TaAgPtZn [I-4m2]
functional: HSE
remark: doubtful: it relaxed to a cell whose proportions differ from the given one's by over 8%
computed band-gap energy: 0.00 eV

Sn3Se4Te2 [P3m1]
functional: DFT-LDA
D(E) averaged from about 0.2 eV below to about 0.2 eV above EF: 0.338 states/eV per atom